First-principles data

[PBEsol] Si: the Si(001) surface with 3 O added, structure 81b8e0: energy from the start = -0.37 eV